Compound  Space group  Case  Method  Ionization energy [eV]
MgPSe3  R-3  sheet, 2 layers  r²SCAN+rVV10  6.2
(10-10) Ba₃Se₂Po surface  P-3m1  d_slab = 12.3 Å  r2SCAN meta-GGA  3.9